Calculated properties

Crystal	Space group	Method	States at the Fermi level [per eV per atom]
orthorhombic Sn5Mg2	Pmmn	r2SCAN	0.43